1. Mn4As3 [C2/m]: HISS (remark: not the ground state) net magnetic moment 2.11 μB per atom
2. CO2 [P4_2/mnm]: LAK (remark: doubtful) hole mass (harmonic mean over directions) 2.922 m_e
3. InGaB2N4 [P3m1]: vdW-DF volume 10.1 Å³ per atom
4. Hf4NiPd7Sn4 [P-43m]: LDA (remark: doubtful: it includes the strain energy of another functional's geometry) formation energy -0.70 eV per atom
5. NiAl2 [C2/m], +1.5% biaxial strain in the (100) plane: PET-MAD-S 1.6 (machine-learned potential) volume 13.6 Å³ per atom
6. Bi2InS4I [C2/m], -3% (001) biaxial strain: PET-MAD-S 1.6 (machine-learned potential) energy relative to the unstrained cell 12.71 meV/atom, mean in-plane stress, positive in tension -2.580 GPa
7. BaAg2 [Imma], in the unit cell of BaZn2: MACE-MPA-0 (machine-learned potential) bulk modulus 46 GPa
8. AuVF6 [R-3]: PBEsol lowest optical phonon at the zone centre (negative if imaginary) 68.00 cm⁻¹